Task: estimate the ωB97X-D3(BJ) result for gaseous Ni(dmae)2 (name: bis(2-dimethylaminoethoxo)nickel).
Answer: central atom–ligand distance d(Ni–O) 1.843 angstrom, central atom–ligand distance d(Ni–N) 1.949 angstrom, θ(N–Ni–N) 178 deg, smallest N–Ni–O valence angle 89 deg, max. bond angle N-Ni-O 91 deg and θ(O–Ni–O) 179 deg

Q: What does ωB97X-D3(BJ) give for the reactant complex of the gas-phase ligand exchange Ni(acac)2 + SiH3N(CH3)2 → Ni(N(CH3)2)(acac) + SiH3OC(CH3)(CHC(CH3)(O)) (triplet; acac: acetylacetonate)?
A: The length of the Ni–O bond that is cleaved in the reaction is 2.00 angstrom, the MBO(Ni–O) for the bond broken during the reaction is 0.94, the length of the Si–N bond that is cleaved in the reaction is 1.77 angstrom, the MBO(Si–N) for the bond broken during the reaction is 0.92, the d(Ni–N) for the bond formed by the reaction is 2.11 angstrom and the Mayer bond order of the new Ni–N bond made by the reaction is 0.39.